amorphous 3:1:1 indium-gallium-zinc oxide, O atom (neighbours Ga at 2.04 Å (which has 5 O), In at 2.14 Å (5 O), Zn at 2.18 Å (4 O), In at 2.29 Å (6 O); 2.96 Å from the defect) at an O vacancy (charge +2; the missing O was bonded to 4 In; nearest metals In at 2.2 Å, In at 2.6 Å, In at 2.7 Å, In at 3.1 Å and In at 3.6 Å), broadening of 1 eV, energy axis shifted so the ZnO peak matches experiment by LAK with a full core hole on r2SCAN geometries (remark: such values missed their lab check; a learned potential made the glass) → O K-edge onset energy (σ = 0.25 Mb) 531.51 eV, O K-edge absorption centroid position in the 528–548 eV window 537.97 eV, energy of the 1st of 3 peaks in the oxygen K-edge X-ray absorption spectrum 533.7 eV, O K-edge XAS peak position (peak 2 of 3) 536.9 eV, oxygen K-edge NEXAFS peak position (3rd peak out of 3) 543.7 eV
amorphous Ga-Zn oxide (Ga:Zn = 2:1), O atom (neighbours Ga at 1.80 Å (which has 4 O), Ga at 1.81 Å (4 O), Zn at 2.01 Å (4 O)), defect-free, quenched sample 3, 1 eV broadening, energy scale calibrated to ZnO's measured peak by LAK with a full core hole on r2SCAN geometries (remark: such values missed their lab check; a learned potential made the glass) → O K-edge onset energy (σ = 0.25 Mb) 532.83 eV, O K-edge absorption centroid position in the 528–548 eV window 538.90 eV, energy of the 1st of 3 peaks in the oxygen K-edge X-ray absorption spectrum 535.2 eV, O K-edge XAS peak position (peak 2 of 3) 537.6 eV, oxygen K-edge NEXAFS peak position (3rd peak out of 3) 544.3 eV
amorphous InZnO_x (In/Zn = 2/1), O atom (neighbours Zn at 1.99 Å (which has 4 O), In at 2.10 Å (5 O), In at 2.15 Å (5 O)), sample 1, generated by quenching, no defect introduced, smeared by 1 eV, energy axis anchored to the peak position measured for ZnO by LAK with a full core hole on r2SCAN geometries (remark: such values missed their lab check; a learned potential made the glass) → O K-edge onset energy (σ = 0.25 Mb) 530.82 eV, O K-edge absorption centroid position in the 528–548 eV window 538.19 eV, energy of the 1st of 4 peaks in the oxygen K-edge X-ray absorption spectrum 532.6 eV, O K-edge XAS peak position (peak 2 of 4) 535.9 eV, oxygen K-edge NEXAFS peak position (3rd peak out of 4) 539.5 eV, O K-edge NEXAFS peak position (4th of 4) 546.4 eV
low-density amorphous InGaZnO4 (5.24 g/cm³), O atom (neighbours Ga at 1.85 Å (which has 4 O), Zn at 1.95 Å (4 O), In at 2.01 Å (5 O)), sample 6, generated by quenching, no defect introduced, smeared by 1 eV, energy axis anchored to the peak position measured for ZnO by LAK with a full core hole on r2SCAN geometries (remark: such values missed their lab check; a learned potential made the glass) → O K-edge onset energy (σ = 0.25 Mb) 531.78 eV, O K-edge absorption centroid position in the 528–548 eV window 538.50 eV, energy of the 1st of 3 peaks in the oxygen K-edge X-ray absorption spectrum 534.4 eV, O K-edge XAS peak position (peak 2 of 3) 537.0 eV, oxygen K-edge NEXAFS peak position (3rd peak out of 3) 543.1 eV
amorphous GaZnO_x (Ga/Zn = 1/1), mean spectrum of 8 random O atoms, sample 3, generated by quenching, no defect introduced, smeared by 1 eV, energy axis anchored to the peak position measured for ZnO by r2SCAN with half a core hole (remark: such values missed their lab check; a learned potential made the glass) → O K-edge onset energy (σ = 0.25 Mb) 532.55 eV, O K-edge absorption centroid position in the 528–548 eV window 539.18 eV, O K-edge NEXAFS peak energy (sole peak) 537.9 eV
amorphous 1:4:1 indium-gallium-zinc oxide, O atom (neighbours Ga at 1.84 Å (which has 4 O), Ga at 1.86 Å (4 O), Ga at 2.05 Å (5 O), In at 2.50 Å (7 O)), sample 5, generated by quenching, no defect introduced, smeared by 1 eV, energy axis anchored to the peak position measured for ZnO by r2SCAN with half a core hole (remark: such values missed their lab check; a learned potential made the glass) → O K-edge onset energy (σ = 0.25 Mb) 533.57 eV, O K-edge absorption centroid position in the 528–548 eV window 539.23 eV, energy of the 1st of 2 peaks in the oxygen K-edge X-ray absorption spectrum 535.5 eV, O K-edge XAS peak position (peak 2 of 2) 540.1 eV
amorphous 2:3:1 indium-gallium-zinc oxide, O atom (neighbours Ga at 1.81 Å (which has 4 O), In at 2.11 Å (5 O), In at 2.18 Å (5 O)), sample 7, generated by quenching, no defect introduced, smeared by 1 eV, energy axis anchored to the peak position measured for ZnO by LAK with a full core hole on r2SCAN geometries (remark: such values missed their lab check; a learned potential made the glass) → O K-edge onset energy (σ = 0.25 Mb) 531.96 eV, O K-edge absorption centroid position in the 528–548 eV window 538.52 eV, energy of the 1st of 3 peaks in the oxygen K-edge X-ray absorption spectrum 533.6 eV, O K-edge XAS peak position (peak 2 of 3) 536.4 eV, oxygen K-edge NEXAFS peak position (3rd peak out of 3) 543.5 eV
amorphous InZnO_x (In/Zn = 1/5), O atom (neighbours Zn at 1.89 Å (which has 4 O), Zn at 1.96 Å (4 O), Zn at 2.00 Å (5 O), Zn at 2.18 Å (5 O)), sample 4, generated by quenching, no defect introduced, smeared by 1 eV, energy axis anchored to the peak position measured for ZnO by r2SCAN with a full core hole (remark: such values missed their lab check; a learned potential made the glass) → O K-edge onset energy (σ = 0.25 Mb) 531.99 eV, O K-edge absorption centroid position in the 528–548 eV window 538.58 eV, energy of the 1st of 3 peaks in the oxygen K-edge X-ray absorption spectrum 535.4 eV, O K-edge XAS peak position (peak 2 of 3) 538.4 eV, oxygen K-edge NEXAFS peak position (3rd peak out of 3) 543.9 eV
amorphous InGaO_x (In/Ga = 1/5), O atom (neighbours Ga at 1.86 Å (which has 4 O), Ga at 1.89 Å (4 O), Ga at 1.95 Å (5 O)), sample 7, generated by quenching, no defect introduced, smeared by 1 eV, energy axis anchored to the peak position measured for ZnO by LAK with a full core hole on r2SCAN geometries (remark: such values missed their lab check; a learned potential made the glass) → O K-edge onset energy (σ = 0.25 Mb) 532.89 eV, O K-edge absorption centroid position in the 528–548 eV window 538.71 eV, energy of the 1st of 3 peaks in the oxygen K-edge X-ray absorption spectrum 534.4 eV, O K-edge XAS peak position (peak 2 of 3) 536.0 eV, oxygen K-edge NEXAFS peak position (3rd peak out of 3) 540.2 eV
amorphous 3:2:1 indium-gallium-zinc oxide, O atom (neighbours Ga at 1.89 Å (which has 3 O), Zn at 1.93 Å (4 O), In at 2.11 Å (5 O); 3.18 Å from the defect) at an O vacancy (charge 0; the missing O was bonded to 2 In, 1 Ga and 1 Zn; nearest metals Zn at 1.7 Å, Ga at 1.7 Å, In at 2.6 Å, In at 3.0 Å and In at 3.7 Å), broadening of 1 eV, energy axis shifted so the ZnO peak matches experiment by LAK with a full core hole on r2SCAN geometries (remark: such values missed their lab check; a learned potential made the glass) → O K-edge onset energy (σ = 0.25 Mb) 530.95 eV, O K-edge absorption centroid position in the 528–548 eV window 538.54 eV, energy of the 1st of 5 peaks in the oxygen K-edge X-ray absorption spectrum 532.9 eV, O K-edge XAS peak position (peak 2 of 5) 535.3 eV, oxygen K-edge NEXAFS peak position (3rd peak out of 5) 537.5 eV, O K-edge NEXAFS peak position (4th of 5) 539.1 eV
amorphous InZnO_x (In/Zn = 5/1), O atom (neighbours Zn at 1.90 Å (which has 4 O), In at 2.09 Å (6 O), In at 2.22 Å (6 O)), sample 6, generated by quenching, no defect introduced, smeared by 1 eV, energy axis anchored to the peak position measured for ZnO by r2SCAN with a full core hole (remark: such values missed their lab check; a learned potential made the glass) → O K-edge onset energy (σ = 0.25 Mb) 531.03 eV, O K-edge absorption centroid position in the 528–548 eV window 538.05 eV, energy of the 1st of 3 peaks in the oxygen K-edge X-ray absorption spectrum 533.3 eV, O K-edge XAS peak position (peak 2 of 3) 536.4 eV, oxygen K-edge NEXAFS peak position (3rd peak out of 3) 538.9 eV
amorphous 10:1:1 indium-gallium-zinc oxide, O atom (of a hydroxyl; neighbours In at 2.01 Å (which has 5 O), In at 2.16 Å (6 O), In at 2.49 Å (5 O); H at 1.043 Å; 1.04 Å from the defect) at interstitial H (charge +1; as a hydroxyl; nearest metals In at 2.5 Å, In at 2.6 Å, In at 2.6 Å, In at 2.7 Å and In at 3.2 Å), broadening of 1 eV, energy axis shifted so the ZnO peak matches experiment by LAK with a full core hole on r2SCAN geometries (remark: such values missed their lab check; a learned potential made the glass) → O K-edge onset energy (σ = 0.25 Mb) 532.53 eV, O K-edge absorption centroid position in the 528–548 eV window 539.98 eV, energy of the 1st of 2 peaks in the oxygen K-edge X-ray absorption spectrum 533.8 eV, O K-edge XAS peak position (peak 2 of 2) 541.0 eV